Simulation summary

r2SCAN predicts that Sc3AlO6 [R-3] has an atomic volume of 11.0 Å3/atom. r2SCAN+rVV10 predicts that niobium oxide diiodide (NbOI2) [C2] has an atomic volume of 27.1 Å3/atom. r2SCAN predicts that TbAcNi2Si4 [Amm2] has an atomic volume of 17.8 Å3/atom. r2SCAN+rVV10 predicts that lutetium(III) telluride (Lu2Te3) [R-3] has an atomic volume of 33.2 Å3/atom. r2SCAN predicts that Be2SiS4 [I-4] has an atomic volume of 16.9 Å3/atom. r2SCAN predicts that ThRhBC [P4/nmm] has an atomic volume of 14.2 Å3/atom. rev-vdW-DF2 gives Na2CdBr2F2 [I4/mmm] an atomic volume of 21.7 Å3/atom. r2SCAN predicts that Hf2NbN3 [P-3m1] has an atomic volume of 11.3 Å3/atom. r2SCAN predicts that ScTi10As12 [P3m1] has an atomic volume of 18.0 Å3/atom. PBE predicts that HgCo2S2 [I4/mmm] (treated as non-magnetic) has an atomic volume of 22.4 Å3/atom. r2SCAN predicts that LaAuSi [I41md] has an atomic volume of 23.4 Å3/atom. r2SCAN gives Ni6Ge2Si [P-62m] an atomic volume of 11.5 Å3/atom.